First-principles data

gas-phase negative ion formation via e⁻ + InF2Cl → InF2⁻ + Cl by CCSD(T)//ωB97X-D3(BJ) (remark: not checked against measurements) -> thermochemical onset at 0 K 0.40 eV
gas-phase negative ion formation via e⁻ + CFI2 → CFI⁻ + I by CCSD(T)//ωB97X-D3(BJ) (remark: not checked against measurements) -> thermochemical onset at 0 K -0.19 eV
gas-phase dissociative ionization e⁻ + Te(SiMe3)2 → Te(SiMe3) + SiMe3⁺ + 2 e⁻ by PBE0-D3(BJ)//ωB97X-D3(BJ) (remark: not checked against measurements) -> thermochemical onset at 0 K 9.16 eV
gas-phase dissociative ionization e⁻ + Sn(tBu)(NMe2) → Sn(tBu)⁺ + NMe2 + 2 e⁻ by r2SCAN-D4//ωB97X-D3(BJ) (remark: not checked against measurements) -> thermochemical onset at 0 K 9.05 eV
electron-impact dissociative attachment of HfCl2(NH3) gas forming HfCl(NH3) and Cl⁻ by ωB97M-V//ωB97X-D3(BJ) (remark: not checked against measurements; spin-contaminated) -> thermochemical onset at 0 K 1.37 eV
gas-phase negative ion formation via e⁻ + AlH(SH) → Al(SH)⁻ + H by CCSD(T)//ωB97X-D3(BJ) (remark: not checked against measurements) -> thermochemical onset at 0 K 1.44 eV
gas-phase dissociative electron attachment e⁻ + SnF4(NHMe2) → SnF4⁻ + HNMe2 by r2SCAN-D4//ωB97X-D3(BJ) (remark: not checked against measurements) -> thermochemical onset at 0 K -1.05 eV
gas-phase dissociative ionization e⁻ + Mo(MeCp)(CO)2(NO) → Mo(MeCp)(CO)(NO)⁺ + CO + 2 e⁻ by PBE0-D3(BJ)//ωB97X-D3(BJ) (remark: not checked against measurements; the double hybrid and the other functionals disagree) -> thermochemical onset at 0 K 9.27 eV
dissociative electron ionisation of an isolated SiOBr2 molecule into SiBr2⁺, atomic oxygen and 2 outgoing electrons by r2SCAN-D4//ωB97X-D3(BJ) (remark: not checked against measurements) -> thermochemical onset at 0 K 14.59 eV
gas-phase negative ion formation via e⁻ + Si(SiH3)F2 → Si(SiH3)F⁻ + F by ωB97M-V//ωB97X-D3(BJ) (remark: not checked against measurements) -> thermochemical onset at 0 K 4.06 eV
gas-phase ion-pair formation e⁻ + Rh(acac)(C4H6) → Rh(C4H6)⁺ + acac⁻ + e⁻, acac: acetylacetonato, ligand: butadiene by B2GP-PLYP-D3(BJ)//ωB97X-D3(BJ) (remark: not checked against measurements) -> thermochemical onset at 0 K 7.90 eV
gas-phase negative ion formation via e⁻ + Si(O)H(OH) → SiH(OH)⁻ + O by ωB97M-V//ωB97X-D3(BJ) (remark: not checked against measurements) -> thermochemical onset at 0 K 5.99 eV
gas-phase dissociative ionization e⁻ + GeH3(NEtMe) → GeH3 + NEtMe⁺ (rearranged) + 2 e⁻ by ωB97M-V//ωB97X-D3(BJ) (remark: not checked against measurements) -> thermochemical onset at 0 K 8.13 eV
gas-phase dissociative electron attachment e⁻ + SeH(NMe2) → Se(NMe2)⁻ + H by ωB97M-V//ωB97X-D3(BJ) (remark: not checked against measurements) -> thermochemical onset at 0 K 1.31 eV
gas-phase dissociative electron attachment e⁻ + AlMe3(NH3) → AlMe2(NH3)⁻ + CH3 by CCSD(T)//ωB97X-D3(BJ) (remark: not checked against measurements) -> thermochemical onset at 0 K 3.27 eV
dissociative electron ionisation of an isolated AlFBr molecule into AlBr⁺, atomic fluorine and 2 outgoing electrons by B2GP-PLYP-D3(BJ)//ωB97X-D3(BJ) (remark: not checked against measurements) -> thermochemical onset at 0 K 13.60 eV